First-principles data

Q: What does r2SCAN give for VTiSi4 in P2/c, no. 13 (-2% uniaxial strain along [100])?
A: The lattice constant a is 5.726 Å, the length of lattice vector b is 4.673 Å, the length of lattice vector c is 5.873 Å, the density ρ is 4.466 g/cm^3, the mean distance to the closest neighbouring atom is 2.467 Å and the min. Ti–1NN distance is 2.515 Å.